| Compound | Case | Theory | Remark | Result |
|---|---|---|---|---|
| adsorbate-free Si(001)-(2×1) strained biaxially by +3.0% in the surface plane | neutral N atom on Si's site, 2.51 nm² slab cell | rev-vdW-DF2//r²SCAN+rVV10 | r2SCAN+rVV10 missed its lab check; a bare dimer is flat rather than buckled in some state; a structure isn't fully relaxed; includes a rearrangement of the surface; on this stretched face a flat dimer may be lower | E_seg(9→1), top layer, negative = favourable -2.29 eV; E_seg(9→4), inter-row site, negative = favourable 0.03 eV; energy of the atom in the fourth layer under a dimer row relative to the ninth layer -1.75 eV |
| clean Ge(001)-2×1 | neutral Bi atom on Ge's site, 1.28 nm² cell | HSE06-D3(BJ)//r²SCAN+rVV10 | r2SCAN+rVV10 missed its lab check; includes a rearrangement of the surface | E_seg(9→1), top layer, negative = favourable -1.42 eV |
| clean Ge(001)-2×1 | neutral N atom on Ge's site, 1.28 nm² cell | rev-vdW-DF2//r²SCAN+rVV10 | r2SCAN+rVV10 missed its lab check | E_seg(9→1), top layer, negative = favourable -1.57 eV; ΔE_seg (L9 → L2), <0 favourable -0.93 eV; third-layer segregation energy under a dimer row, referenced to the ninth layer, negative if favourable -1.14 eV; E_seg(9→4), inter-row site, negative = favourable 0.04 eV; energy of the atom in the fourth layer under a dimer row relative to the ninth layer -0.81 eV; segregation energy from the ninth to the sixth atomic layer, negative if favourable -0.12 eV |
| unterminated diamond(001) surface in its 2×1 reconstruction | neutral P atom on C's site, 1.01 nm² slab cell | rev-vdW-DF2//r²SCAN+rVV10 | r2SCAN+rVV10 missed its lab check; a carrier lies partly on the slab's underside; includes a rearrangement of the surface; its electronic state is in doubt; the reference's carrier lies at the surface, so it depends on that one's depth | E_seg(9→1), top layer, negative = favourable -5.72 eV; third-layer segregation energy under a dimer row, referenced to the ninth layer, negative if favourable -1.47 eV |
| clean Si(001)-2x1 | neutral Te atom on Si's site, 2.36 nm² slab cell | rev-vdW-DF2//r²SCAN+rVV10 | r2SCAN+rVV10 missed its lab check; a structure isn't fully relaxed; includes a rearrangement of the surface; may include the trapping of the dopant's carrier | E_seg(9→1), top layer, negative = favourable -3.20 eV; third-layer segregation energy under a dimer row, referenced to the ninth layer, negative if favourable -0.65 eV |